formula, space group, case, method, result
Cu2InGaO4, P-3m1, +1.2% biaxial strain in the (0001) plane, PBEsol, strain-induced change in total energy 2.042 meV atom⁻¹; average in-plane stress (σ_xx + σ_yy)/2 (tensile > 0) 2.451 GPa
CdPb3Cu2O6, P4mm, -, rev-vdW-DF2, average volume per atom 15.8 Å3/atom